Computed values

Mo3B2 [P4/mbm] | isotropic Eliashberg theory in r²SCAN | Tc from the isotropic Eliashberg equations using r2SCAN with any SOC correction applied: 6.5 K
Zr2ZnIn3 [Cmmm] | isotropic Eliashberg theory in r²SCAN | Tc from the isotropic Eliashberg equations using r2SCAN with any SOC correction applied: 0.0 K